formula & symmetry & theory & minimum optical phonon frequency ω$_{min}$ at the Γ point (imaginary modes negative) [1/cm] \\
\hline
ZrSe$_{2}$ & R$\bar{3}$m & rVV10 & 19.94 \\